DFT results

dried amorphous SiO2, with strained, exposed Si and 1.4 free OH per nm², reaction GeH4 → GeH3* + H* (opening one of the surface's Si-O bonds), 1.45 nm² cell, gas at 10 Pa by transition-state theory on HSE06-D3(BJ)//r2SCAN+rVV10 (remark: r2SCAN+rVV10 missed its lab check on sticking probabilities; one patch of a glass that a learned potential made; the product can fall back, so it assumes a further step that takes 1 s; the slab has a lower form) -> log10(r_net / s⁻¹) per site at 150 °C, competing reactions neglected -2.4, log10(r_net / s⁻¹) per site at 250 °C, competing reactions neglected -2.5, log10(r_net / s⁻¹) per site at 350 °C, competing reactions neglected -4.0, log10(r_net / s⁻¹) per site at 450 °C, competing reactions neglected -5.1
bare tungsten(110), reaction HfCp(NMe2)3 → C11H22HfN3* + H* (by C-H scission; HfCp(NMe2)3 = (cyclopentadienyl)tris(dimethylamido)hafnium) at a full inhibitor layer of trimethoxy(phenyl)silane (bound by SiPh(OMe)3 → SiC9H13O3* + ½ H2; 1.3 per nm²), cell footprint 1.48 nm², gas pressure set to 10 Pa by transition-state theory on optB88-vdW//r2SCAN+rVV10 (remark: not checked against measurements; assumes that the H is carried off; other bonds change too; with estimated vibrations) -> log10(r_net / s⁻¹) per site at 150 °C, competing reactions neglected -1.9, log10(r_net / s⁻¹) per site at 250 °C, competing reactions neglected -2.4, log10(r_net / s⁻¹) per site at 350 °C, competing reactions neglected -3.1
amorphous Si3N4 with 4.3 NH2 and 4.3 NH per nm², reaction [C5H7O2]* + HfCp2Me2 → Me* + [C5H7O2]Hf(C5H5)2Me (HfCp2Me2 = bis(cyclopentadienyl)dimethylhafnium) at a full inhibitor layer of acetylacetone (enol) (bound by Hacac + NH2* → C5H7O2* + NH3; 3.4 per nm²), 1.16 nm² cell, gas at 10 Pa by transition-state theory on r2SCAN+rVV10 (remark: not checked against measurements; from a constrained structure, not a true saddle; its edge-sharing tetrahedra may be unusually reactive; one patch of a glass that a learned potential made; the final products' energy is unknown; the slab has a lower form; with estimated vibrations) -> log10(r_net / s⁻¹) per site at 150 °C, competing reactions neglected -55.9, log10(r_net / s⁻¹) per site at 250 °C, competing reactions neglected -45.8, log10(r_net / s⁻¹) per site at 350 °C, competing reactions neglected -38.9
bare ruthenium(0001), reaction PhPO3H2 → C6H6O3P* + H* (by C-H scission; PhPO3H2 = phenylphosphonic acid), cell footprint 1.01 nm², gas pressure set to 10 Pa by transition-state theory on rev-vdW-DF2//r2SCAN+rVV10 (remark: this method missed its lab check on sticking probabilities; assumes that the H is carried off; with estimated vibrations) -> log10(r_net / s⁻¹) per site at 150 °C, competing reactions neglected 4.2, log10(r_net / s⁻¹) per site at 250 °C, competing reactions neglected 4.3, log10(r_net / s⁻¹) per site at 350 °C, competing reactions neglected 4.2, log10(r_net / s⁻¹) per site at 450 °C, competing reactions neglected 4.2
a-Al₂O₃ slab with 7.2 surface OH per nm², reaction C4H10O3P* + H2 → BuPO3H2 + H* at a full inhibitor layer of butylphosphonic acid (bound by BuPO3H2 + OH* → PC4H10O3* + H2O; 5.4 per nm²), cell footprint 1.11 nm², gas pressure set to 10 Pa by transition-state theory on optB88-vdW//r2SCAN+rVV10 (remark: r2SCAN+rVV10 missed its lab check on layers' densities and losses; a higher saddle may lie on the way; one patch of a glass that a learned potential made; other bonds change too; the loss may only thin the layer; the reference surface relaxed to a lower form; the slab has a lower form) -> log10(r_net / s⁻¹) per site at 150 °C, competing reactions neglected -21.3, log10(r_net / s⁻¹) per site at 250 °C, competing reactions neglected -15.3, log10(r_net / s⁻¹) per site at 350 °C, competing reactions neglected -12.2, log10(r_net / s⁻¹) per site at 450 °C, competing reactions neglected -10.1
a-HfO₂ slab with 6.7 surface OH per nm², reaction O-[C4H12NSi]* + HfCp(OMe)3 → O-Hf(C5H5)(OMe)2* + [C4H12NSi]OMe (HfCp(OMe)3 = (cyclopentadienyl)trimethoxohafnium) at a full inhibitor layer of bis(dimethylamino)dimethylsilane (bound by SiMe2(NMe2)2 + H* → SiC4H12N* + C2H7N; 1.7 per nm²), cell footprint 1.19 nm², gas pressure set to 10 Pa by transition-state theory on rev-vdW-DF2//r2SCAN+rVV10 (remark: not checked against measurements; no saddle was found; one patch of a glass that a learned potential made; the products lie above the transition state; with estimated vibrations) -> log10(r_net / s⁻¹) per site at 150 °C, competing reactions neglected -10.1, log10(r_net / s⁻¹) per site at 250 °C, competing reactions neglected -9.6, log10(r_net / s⁻¹) per site at 350 °C, competing reactions neglected -9.3